Simulation summary

Compound & Symmetry & Case & Theory & Remark & Result \\
\hline
SrCa6Pd3O12 & C2, monoclinic & gap: HSE06 & r2SCAN with the gap of HSE06, with independent particles & - & thickness giving an optical density (OD) of 3 at a wavelength of 193 nm 88 nm; optical constant n of the film at a wavelength of 193 nm 2.25; film k at 193 nm 1.18 \\
Sc2HfTi6 & P6/mmm, hexagonal & - & a calculation of the electrons' pair interaction (RPA screening on LDA's bands, with Morel-Anderson retardation) & - & effective Coulomb repulsion μ* at a phonon energy scale of 25 meV 0.11 \\
CaTa2N4 & R-3m, rhombohedral & - & hybrid DFT (HSE06) & - & calculated min. direct gap 1.53 eV \\
Ca3Fe5GaAs6 & P1, triclinic & double counting: fixed, bands: r2scan, kelvin: 600, wavelength: 5000 & r2SCAN+DMFT at 600 K with no U on the anions and a fixed double counting, paramagnetic, from the conductivity under 0.5 eV & as a metal, which may be false & ħω_p (DMFT, σ(ω) integrated from 0 to 0.5 eV) 2.96 eV \\
Li5AsO5 & C2/m, monoclinic & - & DFT (r2SCAN) & - & formation energy from the elements -2.0 eV atom⁻¹ \\
CuZnS2 & R3m & - & r2SCAN, for the best-conducting or the mean polarisation & - & first plasmon energy E_p (best-conducting or mean polarisation) 1.23 eV \\
Sc3As2Te & P-3m1 & - & DFT-PBEsol & - & cell volume per atom 21 Å³ per atom \\
CaNiH3 & Pm-3m, cubic & - & DFT-PBEsol & - & ρ(300 K) 3 μΩ-cm \\
LiReC & F-43m, cubic & - & DFT (r2SCAN) & - & formation energy from the elements 0.5 eV atom⁻¹ \\
In2Se3 & Pc, monoclinic & - & DFT (r2SCAN) & - & magnetization M 0.0 Bohr magnetons per atom \\
Ba3Ge4Si2 & P31m, trigonal & - & DFT (r2SCAN) & - & cell volume per atom 27 Å³ per atom \\
D03 Ta3W & Fm-3m & (331) surface & DFT (r2SCAN) & - & work function 4.3 eV \\
HfNbONS2 & P21 & - & DD-r2SCANH with spin-orbit coupling & - & calculated band gap 2.4 eV \\
Li2Ti2CoIrSi2 & I-42d, tetragonal & - & hybrid DFT (HSE06) & - & calculated band gap 1.7 eV \\
Ga3P4H3 & Cmc21, orthorhombic & - & HSEsol, of the electrons alone, at long wavelengths & - & birefringence δ 0.017; refractive index n 2.693 \\
Na2ZnSiS4 & Pc, monoclinic & - & r2SCAN+rVV10 & - & crystallographic density D_x 2.61 g/cm³; signed distance to the hull of all other phases (positive above) 29 meV/atom; cohesive energy per atom 3.74 eV atom⁻¹ \\
CoNi4Be8 & I-42m, tetragonal & - & DFT (r2SCAN) & - & calculated band gap 0.0 eV \\
ThB2C & Cmmm, orthorhombic & - & r2SCAN+rVV10 & - & magnetization M 0.0 Bohr magnetons per atom \\
YAsO3 & P41212 & - & r2SCAN+rVV10 & - & magnetization M 0.0 Bohr magnetons per atom \\
K2FeGeO4 & I-4, tetragonal & - & r2SCAN+U & - & crystallographic density D_x 3.70 g/cm³; signed distance to the hull of all other phases (positive above) -23 meV/atom \\
OsO2 & P42/mnm, tetragonal & - & DFT (r2SCAN) & - & TDDFT reflectance at 58.4 nm 11.2 %; TDDFT reflectance at 30.4 nm 1.64 %; absorption length at 58.4 nm (TDDFT) 6.9 nm; absorption length at 30.4 nm (TDDFT) 13.5 nm \\
Mn2CoB & Pnma, orthorhombic & - & DFT (r2SCAN) & - & magnetization M 0.3 Bohr magnetons per atom \\
Sc5Ta2B12 & Immm, orthorhombic & - & DFT (r2SCAN) & - & formation energy from the elements -0.9 eV atom⁻¹ \\
(331) ZnSn3O4 surface & Fm-3m, cubic & - & DFT (r2SCAN) & perhaps lowered by a distortion & surface energy 0.4 J/m² \\